DFT results

Crystal	Symmetry	Theory	Result
hexagonal Zr$_2$Br$_3$Cl$_3$	P$\bar{6}$2m	r2SCAN+rVV10	in-plane (ab) electron effective mass 1.8 m_e; m$_e$*[001] 4.4 m_e
orthorhombic SiSe$_2$	Cmc2$_1$	r2SCAN+rVV10	electron effective mass along a 0.17 m_e; m$_e$*[001] 0.42 m_e; electron effective mass m$_e$* along the b direction 0.67 m_e